Calculated properties

P6/mmm YCu5(10-10) on R-3 CaPtF6(01-12) | r2SCAN+rVV10 with HSE06 band edges (remark: this method failed a lab check: a barrier's change between two metals on one substrate) | barrier height Φ$_{Bn}$: 1.18 eV | barrier height Φ$_{Bp}$: 3.46 eV
Im-3m Ta(110) on I4/mcm CsN3(112) | r2SCAN+rVV10 with HSE06 band edges (remark: this method failed a lab check: a barrier's change between two metals on one substrate) | barrier height Φ$_{Bn}$: 1.64 eV | barrier height Φ$_{Bp}$: 3.76 eV